DFT results

Compound & Symmetry & System & Functional & Remark & Result \\
\hline
triclinic CuIn$_3$Se$_5$ & P1 & - & Boltzmann equation in the hybrid HSE06 & - & κ$_C$/(κ$_P$ + κ$_C$) at 300 K (phonon BTE, HSE06) 3.33 %; highest-to-lowest directional ratio of lattice thermal conductivity κ$_l$ at 300 K obtained by solving the BTE with HSE06 1.52; lattice thermal conductivity along the least conductive direction at 300 K (BTE, HSE06) 2.19 W/mK; mean relative phonon linewidth at 300 K (BTE, HSE06) 2.57 %; average lattice thermal conductivity at 300 K (HSE06) 2.78 W/mK \\
Y3VO6 & R-3 & - & Meep, on r2SCAN+U with the gap of HSE06 & - & wire-grid polarisation extinction ratio for 365 nm light 0.2 dB; transmission of the wire grid at 365 nm 95 % \\
monoclinic NaCaSiO$_3$(OH) & P2$_1$ & - & r2SCAN & - & mass per unit volume 2.80 g/cc; decomposition energy ΔE$_d$ (compound minus competing phases) -8 meV atom⁻¹; E$_{coh}$ per atom 5.32 eV/atom \\
hexagonal Co$_7$Pd & P-6m2 & - & r2SCAN, with independent particles & - & optical constant k of the film at 193 nm 1.81; thin-film refractive index (n) at λ = 193 nm 1.15; thickness for OD 3 at 193 nm 62 nm \\
hexagonal Sc$_3$GeN$_2$ & P6$_3$/mmc & - & r2SCAN & - & E$_{form}$ -1.71 eV/atom \\
MnSn2 & I4/mcm & (111) surface & r2SCAN & - & specific surface energy 0.82 J/m^2 \\
orthorhombic LaPtAg & Cmcm & - & PBEsol & - & modulus of rigidity 27 GPa; modulus of elasticity 73 GPa \\
orthorhombic KAlSb$_4$ & Pnma & - & r2SCAN & - & Debye-averaged speed of sound 2.10 km s⁻¹; max. P-wave velocity V$_P$ over all directions 3.97 km s⁻¹; slowest speed of sound in any crystal direction 1.58 km s⁻¹; longitudinal acoustic impedance of the polycrystalline aggregate 14.4 MRayl; κ$_{min}$ (Cahill, 300 K) 0.36 W/mK \\
tetragonal Rb$_4$PaO$_5$ & I4 & - & r2SCAN & the magnetic order is undecided & maximum atomic magnetic moment μ$_{max}$ 0.17 μB; saturation magnetization 0.05 T; magnitude of the spin polarisation of the Fermi-level density of states 100 %; ferromagnetic stabilization energy relative to the lowest competing magnetic order 2 meV per magnetic atom \\
tetragonal ordered MgSn$_{0.5}$Si$_{0.5}$P$_2$ & I-4 & - & Boltzmann equation in r2SCAN+rVV10 & - & wave-like tunneling fraction of the lattice thermal conductivity at 300 K from the Boltzmann transport equation with r2SCAN 0.55 %; anisotropy factor κ$_{lat}$(max)/κ$_{lat}$(min) at T = 300 K from the BTE with the r2SCAN meta-GGA 1.04; minimum over directions of the lattice thermal conductivity κ$_l$ at 300 K from r2SCAN Boltzmann transport 16.03 W/mK; mean phonon Γ/ω (r2SCAN+vdW, 300 K) 0.6 %; average lattice thermal conductivity at 300 K from the Boltzmann transport equation with r2SCAN 16.42 W/mK \\
(001) tetragonal Sr$_2$GaNbO$_6$ surface & I4/m & - & r2SCAN & - & specific surface energy 1.28 J/m^2 \\
trigonal Sc$_2$O$_2$Se & P-3m1 & temperature: 300 & HSE06 & - & phonon thermal conductivity along c at 300 K from Boltzmann transport calculations with the HSE06 hybrid functional 10.26 W/mK \\
Mo5B6 & Cmmm & - & r2SCAN & - & mass per unit volume 8.35 g/cc; decomposition energy ΔE$_d$ (compound minus competing phases) 41 meV atom⁻¹; E$_{coh}$ per atom 6.40 eV/atom; density of states at the Fermi level 0.39 per eV per atom \\
BiCo2O6 & P-31m & - & r2SCAN, from the optical spectrum & - & Drude plasma frequency 2.13 eV \\
trigonal ScNi$_2$In$_2$ & P-3m1 & - & r2SCAN & - & bulk modulus B 108 GPa \\
chalcopyrite MgSnAs$_2$ & - & - & HSEsol & - & theoretical bandgap energy 1.28 eV \\